Simulation summary

Formula & Symmetry & System & Functional & Remark & Result \\
\hline
C-doped BP (F-43m, 6.7×10²⁰ cm⁻³, 1.56% of P sites substituted) & - & regularly spaced neutral dopants, constrained to the pristine r2SCAN cell, no SO coupling & TASK on r2SCAN geometries & the same calculation in HSE06 missed its lab check & optical effective mass of holes m*_opt 0.356 m₀; ħω_p 1.61 eV \\
the aqueous cleavage of the Si-N bond of Si(NH2)3-NH2 (a cluster model of silicon nitride) by NH3 & - & 3 further explicit waters, etchant at 1 mol/L, associative path & ωB97M-V/SMD//B3LYP-D4 & this method missed its lab check & electronic energy of the reactant complex relative to the isolated reactants -42.4 kJ/mol; electronic energy of the first transition state (Si-N bond formation) relative to the separated reactants -15.3 kJ/mol; electronic energy of intermediate 1 (adduct) referenced to the infinitely separated reactants -21.6 kJ/mol; electronic energy of the second transition state (hydrogen transfer) with respect to the isolated reactants 4.0 kJ/mol; electronic energy of the second intermediate (adduct) relative to the isolated reactants -11.7 kJ/mol; electronic energy of the third transition state (hydrogen transfer) with respect to the separated reactants -2.5 kJ/mol \\
F substituting for O at the (100) twin boundary in monoclinic HfO2 & - & charge number +1, interfacial solute concentration of one atom per 1.10 nm^2 & DFT-HSE06 & not checked against measurements; no finite-size charge correction & impurity segregation energy at the most favourable site with respect to a substitutional lattice site in bulk HfO2 (negative = exothermic) -0.02 eV \\
one Ne atom on free-standing monolayer 1H-MoS2 with two S vacancies, one in each face and as close as they can be & - & - & rev-vdW-DF2 on r2SCAN+rVV10 geometries & r2SCAN+rVV10 missed its lab check on the few such cases measured & energy of the physisorbed state relative to the separated adsorbate and surface -0.052 eV \\
α-cristobalite SiO2(101) at a single-silanol coverage of 4.9 groups/nm² & - & etch step (*NH)2(*O)SiF + H(g) → (*NH)2SiHF + *O• (H• breaking the Si-O back bond, from the Si side; NH in place of two of the site's O neighbours), periodic slab with a lateral area of 1.63 nm² & r2SCAN+rVV10 & this method missed its lab check on barriers; a lower path may exist; semilocal DFT tends to lower or remove radicals' barriers; the saddle may be that of another motion & E(TS) − E(adsorbed reactants) 2.17 eV; transition-state energy relative to the separated reactants 2.06 eV; reverse barrier (from the adsorbed state) 1.26 eV; overall energy barrier (largest rise from any state to a later one) 2.17 eV \\
TiN(111), with a full layer of O in the places of the next N, and H on one O in three & - & F atom (bonded to C; one of 6 alike) of intact adsorbed hexafluoroacetylacetone (enol), coverage 1.08 per nm² & RPBE ΔSCF on r2SCAN+rVV10 geometries & not checked against measurements; an idealized termination; a bond of the surface opens & core-level F 1s binding-energy shift (relative to F bonded to C in gaseous Hhfac, a mean over 6 such atoms, after adding the adsorbate-free surface's work function) -3.06 eV \\
Rh(CH3C(O)CHC(CH2)O)(C2H4)2* → Rh(C2H4)2* + CH3C(O)CHC(CH2)O* on Rh(100) & - & - & RPBE//rev-vdW-DF2 & this method puts whole depositions too far uphill & ΔE of reaction with adsorbates at infinite separation -0.60 eV \\
TiTaN2 & No. 141 & F trapped at a vacancy of Ti, F with 6 N, 2 Ta, 1 Ti neighbours, energy includes forming the Ti vacancy, F source HF with H2 as by-product, removed Ti to the pure element & RPBE on rescaled r2SCAN geometries & not checked against measurements; the real crystal is probably full of vacancies, unlike this ideal one & E_sol (no ZPE) 4.15 eV; zero-point-corrected dissolution energy (zero-point term from r²SCAN) 4.12 eV \\